Simulation summary

## ordered In₁.₅Ga₀.₅O₃ (space group R3̄), point defect Hᵢ
r2SCAN, against HSE06's band edges results
formation energy of interstitial H⁺ at the valence-band top, from H2 gas: -1.72 eV

## SrIn2P2 (space group P63/mmc), interstitial H
r2SCAN, against HSE06's band edges results
formation energy of interstitial H⁺ at the valence-band top, from H2 gas: 1.35 eV